Simulation summary

Calculations on LuBiO4 (lutetium bismuth oxide) [I4_1/a, no. 88] with r2SCAN yield an energy of formation of -2.18 eV/atom.

With r2SCAN+rVV10, we obtain for NiSe2 (nickel selenide) [P6_3mc, no. 186] a density of states within about 0.2 eV of the Fermi level of 0.413 states/eV per atom.

With LDA, we obtain for Nb2Re2S7Te [Pm, no. 6] an energy of formation of -1.11 eV/atom.

Calculations on MnCu5 [Amm2] with r2SCAN (remark: not the ground state) yield a net moment of 0.70 μB/atom.

Calculations on TaPtSe3Te [Cm, no. 8] (-1% biaxial strain in the (100) plane) with r2SCAN+D3(BJ) yield a calculated band gap of 0.00 eV.

Calculations on a 2D form of TiSnTeS3 with r2SCAN (remark: doubtful: differences from other cells or methods may come from unequal k-meshes, smearings or other settings) yield a mean in-plane Young's modulus of the sheet of 61.99 N/m.

Calculations on the Zr-Tl-Al compound ZrTlAl2 [P4/mmm, no. 123] with MACE-MPA-0 (machine-learned potential) (remark: without LO-TO splitting) yield a top optical phonon of 268 cm-1.

Calculations on Zr2NiSi [Amm2] with PET-MAD-S 1.6 (machine-learned potential) yield a volume of 17.6 Å³/atom.

Calculations on Ti2CrRuN4 [P-6m2] with HSE06 yield a calculated band gap of 0.00 eV.

With MACE-MPA-0 (machine-learned potential), we obtain for the Co-Pd-Ni-Ag compound CoPd4Ni2Ag [P4mm, no. 99] a bulk modulus of 154 GPa.

Calculations on Ti6Sb2O [C2/m] with r2SCAN yield a volume of 16.4 Å³/atom.

With LDA, we obtain for the Fe-Ir-Zn compound FeIrZn4 [C2/m, no. 12] a density of states within about 0.4 eV of the Fermi level of 0.585 states/eV per atom and a largest spin moment on one atom of 2.442 μB.

With rev-vdW-DF2, we obtain for COS [R3m, no. 160] (+2% biaxial strain in the (10-10) plane) (remark: doubtful) a mean electron mass of 2.01 m_e.

With HSE06, we obtain for Na3Ag3As2 (sodium silver arsenide) [R-3m, no. 166] a lattice constant a of 5.683 Å, a lattice constant c of 20.43 Å, a density of 4.727 g/cm³, a mean distance to the nearest neighbour of 2.780 Å, a shortest distance from Na to its first shell of neighbours of 2.932 Å and a longest distance from Na to its first shell of neighbours of 3.833 Å.

With MACE-MPA-0 (machine-learned potential), we obtain for Sr3Sc2HfO9 (strontium scandium hafnium oxide) [P-3m1, no. 164] (remark: without LO-TO splitting) a top optical phonon of 724 cm-1.

Calculations on PbSn2ZnTe4 [Pmm2] (at 1.5 GPa) with WC yield a volume of 28.7 Å³/atom.